{"formula": "ordered Hf0.25Zr0.5Ti0.25N", "sg": "Pmm2", "case": "biaxially strained by -1% in the (001) plane", "xc": "DFT (PBEsol)", "volume [Å3/atom]": 11}